| compound | space group | case | method | result |
|---|---|---|---|---|
| CoCrP2 (cobalt chromium phosphide) | P21/m, monoclinic | (001) slab, film thickness 5.8 Å | N12 | electronic density of states near the Fermi level (within about 0.2 eV) 0.798 states/eV per atom; spin polarization near EF -22.05 %; highest spin moment of any atom 1.136 μB |
| TiTaAl4 intermetallic | Cmcm, orthorhombic | (010) slab, film thickness 18.2 Å | DFT-PBEsol | WF 4.18 eV |
| Ca2AgAl7 intermetallic | P4mm, tetragonal | neutral Al antisite on the Ag site (Al_Ag), cell size N_atoms = 40 | DFT (r2SCAN) | average outward movement of the atoms coordinating the defect site 0.043 Å; maximum atomic displacement in the host lattice 0.047 Å |
| Ni5B3 | Fmmm | Zn substituting for Ni (4-fold site), 1 in 20 | DFT (r2SCAN) | energy of substitution 1.10 eV |
| VRuTe3 (vanadium ruthenium telluride) | R-3, rhombohedral | - | PBEsol+DMFT | largest long-lived d-shell local moment in the paramagnetic state 2.628 μB; maximum short-time (τ = 0) d-shell moment 2.933 μB |
| Nb6O (niobium oxide) | C2/m, monoclinic | F dopant on an O site (F_O), substituted fraction x = 1/4 | vdW-DF3-opt2 | electronic density of states near the Fermi level (within about 0.4 eV) 0.742 states/eV per atom |
| Cs2PdHgCl6 (cesium palladium mercury chloride) | I4/mmm, tetragonal | (100) slab, film thickness 3.7 Å | optB88-vdW | calculated smallest direct gap 1.589 eV |
| bismuth(III) selenide (Bi2Se3) | R-3c, rhombohedral | (0001) slab, film thickness 6.5 Å | MS-PBEl | VBM depth below vacuum 4.87 eV |